Computed values

LDA (SIESTA, unrelaxed, minimal basis) predicts that a (10-11) grain boundary in Ru with C in hole 1 has an area-specific resistance (ASR) of 0.4916 fΩ m².
PET-MAD (a learned potential) predicts that O2 on 1 ML Au/Hf(0001) (clean surface) has a barrier to O2 dissociation of 0.00 eV and an E_ads(O2, dissociative) of -9.62 eV.
HSE06 with spin–orbit coupling predicts that the C_Si defect at film site 1 of Si/a-Ti0.50Si0.50 interface sample 11 (coordination environment: 6 Ti, 2 Si) has an energy change on segregation from the bulk of 0.457 eV and a change in n-type Schottky barrier height of -0.0188 eV.
PET-MAD (a learned potential) predicts that the C atom jumping along Si(0)–Si(III)–O in Si(110)/SiO2 interface model A (entry 62, Si–Si = 2.34 Å, Si–O–Si = 150°) at strain ε = -6.0% has a total-energy change for the migration step of 3.32 eV and a diffusion barrier of 3.52 eV.
CCSD(T) (PySCF, jul-cc-pV(D+d)Z) predicts that the pathway for GaCl insertion into the H3Si-AsH2 bond has a binding energy of the pre-reaction complex of 12.47 kJ/mol and a reaction energy E_rxn of -25.08 kJ/mol.
DFT-r2SCAN gives sample 9 of silicon contacted by amorphous Ti0.50Si0.50 with the Si atom at site 4 of plane 3 (adjacent to 1 Ti and 4 Si) replaced by In a ΔV (doped − undoped) of 9.02 Å3, a residual energy (dopant removed) of 5e-05 eV and an absolute residual volume change after dopant removal of 0.012 Å3.
r²SCAN (VASP) gives O-covered Mo(110) an Ead of O at 1/4 ML coverage of -4.31 eV, an O adsorption energy (θ = 1/4 → 1/2 ML) of -4.13 eV, a work function shift at 1/4 ML coverage of 0.09 eV and an ω⊥ of adsorbed O at θ = 1/4 ML of 491 cm⁻¹.
PET-MAD (a learned potential) gives a (10-12) GB in ruthenium decorated with S in void 2 and missing its loosely packed Ru atom, in a supercell 2 times the size of the base cell an energy of segregation per defect of -1.16 eV, a GB energy of 0.707 J/m² and an excess volume ΔV/A of 0.579 Å.